Computed values

Ag7InP8N16 in P-4 was studied in r²SCANh, where its ΔE_f equals -0.15 eV/atom. KCuO in Ibca was studied in DFT-HSE06, where its net magnetic moment μ equals 0.00 μB per atom. Heusler Co2FeGe in No. 225 was studied in DFT-r2SCAN, where its density ρ equals 8.83 g cm⁻³, its ΔE vs. competing phases equals -23 meV/atom, its cohesive energy equals 4.69 eV/atom and its DOS at the Fermi level equals 0.15 per eV per atom. A (0001)-oriented surface of hexagonal ZrCl2 in No. 194 was studied in r²SCAN+rVV10, where its ionization energy (IE) calculated with a semilocal XC functional equals 4.08 eV and its electron affinity (semilocal DFT) equals 3.14 eV. A (130)-oriented surface of orthorhombic Sc2PtGe6 in No. 65 was studied in DFT-r2SCAN, where its work function φ equals 4.69 eV. Hf4TaN5 in I4/m was studied in DFT-r2SCAN, where its ΔE_f equals -1.71 eV/atom. HgGe7V16O48 in P-1 was studied in r²SCAN+U, where its volume per atom equals 10.4 A^3/atom. Within HSE06+D3, trigonal PbBr2 in No. 164 is found to have a net magnetic moment μ of 0.00 μB per atom.